DFT results

Crystal	Space group	Functional	E_vac − EF [eV]
Ta5B6(111) surface	Cmmm, orthorhombic	DFT (r2SCAN)	4.34